Calculated properties

## I₆LiU [No. 5]
HSE06 results
theoretical band gap: 1.69 eV